Computed values

MoLi2NaF6 (R-3, rhombohedral), uniaxial strain ε = +3% along [0001] by LC-ωPBE → maximum spin magnetic moment on a single atom 2.041 μB, E_strained − E_unstrained 2.888 meV/atom, applied uniaxial stress (σ > 0 for tension) 2.585 GPa
Al2InNAs2 (P3m1, trigonal) by PET-OMAD-S (machine-learned potential) → enthalpy of formation -0.31 eV/atom
molybdenum dinitride (P63/mmc, hexagonal), uniaxial strain ε = +1.2% along [11-20] by DD-RSH-CAM → theoretical Eg 1.36 eV
AlGaPbSe4 (P4/nbm, tetragonal) by GGA-PBEsol → harmonic average of the effective mass of holes over crystal directions 0.363 m₀, Hill shear modulus 20.41 GPa, VRH-averaged elastic modulus E 51.92 GPa, elastic stiffness coefficient c11 55.78 GPa, elastic stiffness coefficient c12 28.25 GPa
RuTa3 (P4/mmm, tetragonal) by GGA-PBEsol → Debye temperature ΘD from the average sound velocity 320.8 K
PdRuV6 (Pm-3, cubic) by r²SCAN → volume per atom 13.5 Å^3/atom
gallium(III) arsenide (P63/mmc, hexagonal) by GGA-PBEsol → near-Fermi-level density of states (DOS, window half-width ≈ 0.2 eV) 0.420 states/eV per atom, ħω_p (directional average) 7.436 eV, free-carrier plasma energy in the ab plane 7.423 eV, ħω_p,c 7.462 eV, directionally averaged resistivity–mean free path product 9.328 10⁻¹⁶ Ω m², ab-plane ρ × λ 8.994 10⁻¹⁶ Ω m²
MoSe3 (Imma) by GGA-PBEsol → near-Fermi-level density of states (DOS, window half-width ≈ 0.2 eV) 0.654 states/eV per atom